Task: estimate the DFT (PBEsol) result for the (11-20) surface of ZrN in P63/mmc (11.1 Å film).
Answer: DOS near EF (about ±0.2 eV) 0.560 states/eV per atom

Q: What does DFT (LDA) give for the (10-10) surface of ReRu in P-3m1 (9.5 Å film)?
A: The DOS near EF (about ±0.2 eV) is 0.898 states/eV per atom.

Q: What does vdW-DF-cx give for a thin (100)-oriented layer of VReSi4 (film thickness ca. 8 Å, Miller indices {001} in the underlying tetragonal lattice, Ge substitution at the outermost Si positions)?
A: The DOS near EF (about ±0.2 eV) is 0.739 states/eV per atom.

Task: estimate the DFT (PBE) result for a (11-20) slab of hexagonal MoRu in No. 187 (5.5-Å-thick slab).
Answer: DOS near EF (about ±0.2 eV) 1.184 states/eV per atom